Computed values

Q: What does transition-state theory on ωB97M-V//r2SCAN+rVV10 give for the reaction [CHO2]* + Hf(NMe2)4 → NMe2* + [CHO2]Hf(NMe2)3 (Hf(NMe2)4 = tetrakis(dimethylamido)hafnium) at a full inhibitor layer of HCOOH (bound by HCOOH + NH2* → CHO2* + NH3; 4.3 per nm²) on amorphous Si3N4 with 4.3 NH2 and 4.3 NH per nm² (1.16 nm² cell, gas at 10 Pa) (remark: not checked against measurements; an unconfirmed saddle; its edge-sharing tetrahedra may be unusually reactive; one patch of a glass that a learned potential made; other bonds change too; the slab has a lower form; with estimated vibrations)?
A: The log k (base 10, k in s⁻¹) for the surface reaction from the adsorbed state at 250 °C is 4.1.

Q: What does transition-state theory on HSE06-D3(BJ)//r2SCAN+rVV10 give for the reaction CF3COOH → O2CCF3* + H* (opening one of the surface's Si-O bonds) on methylated amorphous SiO2 (a model of SiOCH), with 2.8 Si-CH3 and 1.4 OH per nm² (1.45 nm² cell, gas at 10 Pa) (remark: r2SCAN+rVV10 missed its lab check on sticking probabilities; one patch of a glass that a learned potential made; the slab may have a lower form; with estimated vibrations)?
A: The log k (base 10, k in s⁻¹) for the surface reaction from the adsorbed state at 250 °C is -4.0.